- Ta4ReWMnCu in Pmm2: PET-OMat-S (machine-learned potential) cell volume per atom 16 A^3/atom